Calculated properties

## Y4RuCu2Zn (space group R-3m), Fe substituting for Cu, 1 in 8
r²SCAN results
density of states within about 0.4 eV of the Fermi level: 0.613 states/eV per atom

## In5GaAs2Sb4 (space group Pm)
r2SCAN+SOC results
density of states within about 0.4 eV of the Fermi level: 0.476 states/eV per atom

## ZrSc3N4 (space group Pm-3m)
r²SCAN results
density of states within about 0.4 eV of the Fermi level: 0.147 states/eV per atom

## Ti3Co2Al3 (space group #189), (10-10) surface, 17.4 Å thick film
HSE06 results
remark: doubtful: it includes the strain energy of another functional's geometry
surface energy: 2.6 J/m2

## Ta4Nb4CN3 (space group #156), V_N[0] (site 2 of 3), pure-element reservoirs, 48-atom supercell
BEEF-vdW results
remark: doubtful: it includes the strain energy of another functional's geometry
formation energy: 2.7 eV

## Nb2Rh (space group #140), (101) surface, 10.0 Å thick film
r²SCAN results
density of states within about 0.2 eV of the Fermi level: 1.074 states/eV per atom

## GaSi2GeC3N (space group #6)
PBEsol results
bulk modulus: 205 GPa

## Mg5In4Al (space group #123), (110) surface, 4.5 Å thick film
r²SCAN results
mean distance to the nearest neighbour: 3.006 Å
distance between the film's outermost nuclei: 2.509 Å
shortest distance between two atoms: 2.684 Å

## RbAu2AsS4 (space group #23), (010) surface, 11.8 Å thick film
GAM results
surface energy: 0.1 J/m2

## AlSiP3 (space group #62), (100) surface, 11.7 Å thick film
HSEsol results
remark: doubtful: the cells may differ in a second way, such as a distortion that only some of them made, so their differences needn't come from the stated change
calculated smallest direct gap: 1.017 eV

## B8 AlP
optB88-vdW results
remark: doubtful
density of states within about 0.4 eV of the Fermi level: 0.203 states/eV per atom

## SrAl2TiO6 (space group #15)
rigid-ion Morse (force field) results
remark: without LO-TO splitting
highest zone-center phonon: 868 cm-1